Compound; Symmetry; Case; Theory; Result
Sr2CoOsO6; P-1; -; r2SCAN+U; net moment 0.00 μB/atom
BeCd₃S₄; P-43m, No. 215; F-on-S substitution; DFT-HSE06; "transition level above valence band (+1/-1) 1.89 eV; transition level below conduction band (+1/-1) 0.87 eV"